Simulation summary

HSE06 on r2SCAN+rVV10 geometries gives a 3-layer stack of H-MoTe2 in AbA BaB AbA stacking (sites lettered from the bottom, anions in capitals) (remark: not checked against measurements) a vacuum-aligned VBM at K (upper-side vacuum) of -5.150 eV, a share of the VBM partial charge density in layer 1 from the bottom of 28 %, a share of the VBM partial charge density in layer 2 from the bottom of 44 %, a share of the VBM partial charge density in layer 3 from the bottom of 28 %, a CB edge position (0.60 of the way from the zone centre to K) vs. top vacuum level of -3.790 eV and a layer 1 contribution to the CBM (layers counted from the bottom) of 25 %.
r2SCAN predicts that Ru self-diffusion along the (21-31) twin boundary in hcp Ru (remark: this method missed its lab check) has an activation energy for Ru vacancy migration along [1̄21̄3̄] of 1.05 eV, a migration barrier of the Ru vacancy (in the plane, perpendicular to [-12-1-3]) of 1.05 eV, an Em(Ru_i) along [1̄21̄3̄], self-interstitial of 0.59 eV and a migration barrier of the Ru self-interstitial (in the plane, perpendicular to [-12-1-3]) of 0.59 eV.
HSE06 predicts that a substitutional As impurity at the O site (As_O) in monoclinic Ga₂O₃ (charge 0, spin 1/2, on the O site with 3 Ga at a mean 1.91 Å, about Cs symmetry, nucleus: O with 3 Ga at 1.86 to 1.95 Å, 2.81 Å from the atom with the most spin, mean of 2 alike) (remark: this charge is never the stable one) has a ¹⁷O Fermi contact term of -42.6 MHz, an axial component of the ¹⁷O hyperfine tensor, (A∥ − A_iso)/2 of -9.62 MHz, an eQV_zz/h at the ¹⁷O nucleus of 5.37 MHz, an electric field gradient asymmetry parameter of 0.42, a N↑ − N↓ in the atom's Voronoi cell of 0.064 electrons and a spin-up minus spin-down s occupation in the atom's PAW sphere of 0.005 electrons.
r2SCAN+rVV10 predicts that the reaction SiMe3(NMe2) → SiMe3* + NMe2* (with further changes of bonds; SiMe3(NMe2) = (dimethylamino)trimethylsilane) on OH-terminated monoclinic HfO₂(1̄11) (2.3 terminal and 2.3 bridging OH nm⁻²) (surface cell area 1.31 nm²) (remark: not checked against measurements; other bonds change too) has a reaction energy to the adsorbed products, relative to the separated reactants of -2.60 eV.